Zr(cyclo[CCHCHCHCH])(CH3)2Cp adsorbed on Al-terminated D023-ZrAl3(110) | rev-vdW-DF2 | shortest interfacial C–Al bond, adsorbate C to surface Al: 2.06 Å | maximum Zr-C bond length within the adsorbate: 2.58 Å | maximum C-C bond length within the adsorbate: 1.46 Å
CH3 adsorbed on Al-terminated γ-TiAl(110) precovered with 4.4 Al(CH3) per nm², 1.37 nm² cell | rev-vdW-DF2 | shortest interfacial C–Al bond, adsorbate C to surface Al: 2.04 Å | d(C–H) in the adsorbate: 1.10 Å
CHCCHCHC on Al-terminated Ni$_2$Al$_3$(10-11) | rev-vdW-DF2 | shortest interfacial C–Al bond, adsorbate C to surface Al: 2.01 Å | maximum C-C bond length within the adsorbate: 1.50 Å | d(C–H) in the adsorbate: 1.10 Å